Calculations on the cesium lanthanum chloride Cs₂LaCl₆ (space group Fm-3m) with r2SCAN+U yield a density of 3.30 g/cm³, an energy above competing phases of 178 meV/atom and a states at Fermi level of 1.36 per eV per atom.
Calculations on β-SnS (space group Cmcm) with r2SCAN+rVV10 yield a density of 5.25 g/cm³, an energy above competing phases of 23 meV/atom and a cohesive energy of 3.77 eV/atom. When SnS (Pnma) is measured, the cohesive energy is 682 kJ/mol (heats of formation). When SnS (orthorhombic, Pnma) is measured, the density is 5.2 g/cm³.